1. BaLaO in P4/nmm: r²SCAN shear modulus 13 GPa, Young's modulus E 33 GPa
2. MnIr2 in Cm: r²SCAN shear modulus 136 GPa, Young's modulus E 347 GPa
3. W3Si4 in I4/mmm: r²SCAN shear modulus 192 GPa, Young's modulus E 458 GPa
4. Ti2Be2Ga in P4/mbm: r²SCAN shear modulus 110 GPa, Young's modulus E 258 GPa
5. Fe15O16 in P1: r2SCAN+U shear modulus 54 GPa, Young's modulus E 144 GPa
6. CaMnPF in P4/nmm: r²SCAN shear modulus 41 GPa, Young's modulus E 103 GPa
7. Mg4ZnSe5 in I-4: r2SCAN+rVV10 shear modulus 19 GPa, Young's modulus E 51 GPa
8. BeSO4 in I-4: r2SCAN+rVV10 shear modulus 38 GPa, Young's modulus E 86 GPa
9. Nb8InC4 in C2/m: r²SCAN shear modulus 94 GPa, Young's modulus E 245 GPa
10. Tl3BSe2S in P21/m: r2SCAN+rVV10 shear modulus 7 GPa, Young's modulus E 20 GPa
11. CaCd4O5 in I4/m: r²SCAN shear modulus 58 GPa, Young's modulus E 154 GPa
12. Na2SiSe3 in Cmc21: r²SCAN shear modulus 10 GPa, Young's modulus E 25 GPa
13. SrSb3O7 in Pnma: r²SCAN shear modulus 23 GPa, Young's modulus E 59 GPa
14. Sc2InS4 in Fd-3m: r²SCAN shear modulus 21 GPa, Young's modulus E 57 GPa
15. YMnIr in Imma: r²SCAN shear modulus 57 GPa, Young's modulus E 148 GPa
16. CuMgVO4 in Cmcm: r2SCAN+U shear modulus 54 GPa, Young's modulus E 143 GPa
17. γ-tungsten oxide (W18O49): r²SCAN shear modulus 104 GPa, Young's modulus E 268 GPa
18. Ba3In4O9 in R32: r2SCAN+rVV10 shear modulus 50 GPa, Young's modulus E 131 GPa
19. chalcopyrite BeSnAs2: r2SCAN+rVV10 shear modulus 47 GPa, Young's modulus E 115 GPa
20. UIr2Si2 in I4/mmm: r²SCAN shear modulus 120 GPa, Young's modulus E 296 GPa
21. V3MoO6 in R32: r2SCAN+rVV10 shear modulus 84 GPa, Young's modulus E 224 GPa
22. Cu8In in P-31m: r²SCAN shear modulus 42 GPa, Young's modulus E 116 GPa
23. Y3ThN4 in Cmmm: r²SCAN shear modulus 113 GPa, Young's modulus E 277 GPa
24. SmMnAlO5 in Pbam: r2SCAN+U shear modulus 103 GPa, Young's modulus E 262 GPa
25. CdGa4As4S in Cm: r2SCAN+rVV10 shear modulus 39 GPa, Young's modulus E 100 GPa
26. Mn6Co5Ge in Cmmm: r²SCAN shear modulus 100 GPa, Young's modulus E 229 GPa
27. DyTl7 in Fm-3m: r²SCAN shear modulus 12 GPa, Young's modulus E 34 GPa
28. Y6Ag2In in Immm: r²SCAN shear modulus 21 GPa, Young's modulus E 56 GPa
29. Tb2Se3 in Pnma: r²SCAN shear modulus 38 GPa, Young's modulus E 98 GPa
30. In2O(PO4) in P-1: r²SCAN shear modulus 52 GPa, Young's modulus E 133 GPa
31. Hf2ZrSb in P4_2/mmc: r²SCAN shear modulus 34 GPa, Young's modulus E 94 GPa
32. Cu2CdGeSe2S2 in C2: r²SCAN shear modulus 27 GPa, Young's modulus E 72 GPa